Simulation summary

RuRh3As12 (ruthenium rhodium arsenide) in R-3; r²SCAN, from the elastic constants; compressional wave speed in the polycrystal: 5.69 km s⁻¹; S-wave velocity VS of the polycrystalline aggregate: 3.26 km s⁻¹; Debye characteristic temperature from elastic data: 403 K